DFT results

Compound  System  Theory  Remark  Isotropic ¹H HFCC [MHz]  Principal hyperfine parameter Aii of ¹H (smallest in magnitude) [MHz]  Intermediate-magnitude principal value of the ¹H hyperfine tensor [MHz]  ¹H HFCC (largest-magnitude principal component) [MHz]
InGaZnO₄ (amorphous)  H atom (neighbours Zn at 1.72 Å (which has 3 O), Zn at 1.81 Å (4 O); nearest O at 2.46 and 2.49 Å; H at 2.21 Å) with the most spin in its sphere at an O vacancy holding two H (charge +1; as two H on metals; the missing O was bonded to 1 Ga and 3 Zn; nearest metals Zn at 1.8 Å, Zn at 1.9 Å, Zn at 2.6 Å, Ga at 3.1 Å and In at 3.4 Å)  HSE06 on r2SCAN geometries  a learned potential made the glass; the structure isn't a minimum in HSE06; this form is never the stable one in HSE06  824  822  824  825